DFT results

Within r2SCAN+rVV10, Rb2N2Cl [C2/m] is found to have an energy above hull of 13 meV/atom, a cohesive energy of 3.56 eV/atom and a density of 2.89 g/cm³.